| Crystal | Space group | System | Theory | Remark | Result |
|---|---|---|---|---|---|
| BN | F-43m | recoiling N atom, bonded to 4 B, 184-atom cell at 0 K, kicked along [0.17 -1 0.01], 48° from pointing at a bonded neighbour, on a line that passes 0.6 Å from the N atom 3.6 Å ahead, one trajectory after a recoil of 29.7 eV | RPBE on r2SCAN geometries | not checked against measurements | highest potential energy of any trajectory frame, referenced to the ideal crystal 25.23 eV |
| HfSiO4 | I41/amd | Cu on Hf's site, charge +1, spin 2, about C1 symmetry, nucleus: Hf with 8 O at 2.07 to 2.28 Å, 3.88 Å from the atom with the most spin | DD-PBE0 on HSE06 geometries | hardly checked against measurements for such a metal; a lower, rearranged state exists; the isotropic part lacks core polarization | isotropic hyperfine coupling constant of ¹⁷⁷Hf -4.66 MHz; ¹⁷⁷Hf dipolar HFC A<sub>dip</sub> (A∥ = A<sub>iso</sub> + 2A_dip) -0.18 MHz |
| product complex of the gas-phase reaction Al(CH3CH(CH3)O)(CH3)2 + SiCl(OSiH3)3 → Al(CH3CH(CH3)O)(CH3)Cl + Si(CH3)(OSiH3)3 | - | singlet; second reactant: a molecular model of a chloride; surface modeled: silica | r2SCAN-D4//ωB97X-D3(BJ) | not checked against measurements | ΔH_298 with respect to the isolated reactants -184.3 kJ/mol |
| amorphous indium gallium zinc oxide with an atomic ratio of In:Ga:Zn = 1:3:2 | - | O atom (bonded to 2 Ga and 2 Zn; to 1 Ga and 2 Zn without the defect; 3.21 Å from the defect) at an O vacancy (charge 0; the missing O was bonded to 2 Ga and 2 Zn; nearest metals Zn at 1.5 Å, Ga at 1.5 Å, Zn at 2.3 Å, Ga at 2.3 Å and Ga at 3.5 Å) | HSE06 on r2SCAN geometries | such values missed their lab check; a learned potential made the glass | ¹⁷O quadrupolar coupling constant C_Q -3.28 MHz |